First-principles data

compound & space group & functional & result \\
\hline
BaCa9Sr2 & P4/mmm & r²SCAN & log moment slope with log volume 3.06; hydrostatic bulk modulus 15.2 GPa \\
Y4SiAs2Se & I-4m2 & r²SCAN & mean Bader basin volume (Y) 15.8 Å³; mean Bader basin volume (Si) 34.6 Å³; mean Bader basin volume (As) 33.7 Å³; mean Bader basin volume (Se) 31.6 Å³ \\
HfPTi2 & Cmcm & r²SCAN & volume 16.6 Å³ per atom \\
Ba3Br5Cl & C2/c & r²SCAN+rVV10 shifted to the HSE06 gap & refractive index at long wavelengths 1.77; electronic permittivity 3.15; refractive index at 589 nm 1.80; birefringence at long wavelengths 0.000; birefringence at 589 nm 0.000; Abbe number 37 \\
Ag3Ga2In2 & C2/m & r²SCAN & interband ε2 (0.5 eV) 77; interband ε2 (0.75 eV) 57; interband ε2 (1 eV) 45; interband ε2 (1.25 eV) 39; interband ε2 (1.5 eV) 42; interband ε2 (2 eV) 28 \\
Ga2Ni5Pt2 & C2/m & r²SCAN & magnetisation 0.22 T; spin polarisation at Fermi level -55 % \\
Al(HPO4)(H2PO4)·H2O & P21/c & HSE & calculated band gap 7.74 eV \\
CuMg14O16V & Pmmm & r²SCAN+U & site moments (Cu) -0.40 μB; site moments (V) 1.93 μB \\
InPdY2 & P4/mmm & r²SCAN & states at the Fermi level 0.49 per eV per atom \\
Sr2Ag7Sn & P-4m2 & r²SCAN & nearest neighbours (Ag–Ag) 2.69 Å; nearest neighbours (Ag–Sn) 2.82 Å; nearest neighbours (Sr–Ag) 3.38 Å \\
RuIrGaAl & F-43m & r²SCAN & reflectance (450 nm) 40 %; reflectance (550 nm) 37 %; reflectance (633 nm) 29 %; reflectance (650 nm) 28 % \\
Cs2TlAcBr6 & P21/c & r²SCAN+rVV10 & electrons per atom (filled shells, Cs 5p) 6.0; band centre from the valence band top (filled shells, Cs 5p) -6.94 eV; electrons per atom (filled shells, Tl 6s) 1.9; band centre from the valence band top (filled shells, Tl 6s) -3.21 eV; electrons per atom (filled shells, Tl 6p) 0.8; electrons per atom (filled shells, Ac 6d) 1.7 \\
Sn5O6 & P21/c & r²SCAN+rVV10 & electron effective mass 0.61 electron masses \\
Br5Fr4K & I4/m & r²SCAN+rVV10 shifted to the HSE06 gap & refractive index at long wavelengths 1.65; electronic permittivity 2.72; refractive index at 589 nm 1.68; birefringence at long wavelengths 0.001; birefringence at 589 nm 0.001; Abbe number 37 \\
Lu2GeO5 & P21/c & r²SCAN & electrons per atom (filled shells, Lu 5d) 1.2; band centre from the valence band top (filled shells, Lu 5d) -2.62 eV; electrons per atom (filled shells, Lu 4f) 14; band centre from the valence band top (filled shells, Lu 4f) -1.52 eV; electrons per atom (filled shells, Ge 4s) 0.5; band centre from the valence band top (filled shells, Ge 4s) -6.75 eV \\
Cu3Sb4U3 & I-43d & r²SCAN & volume 22.8 Å³ per atom \\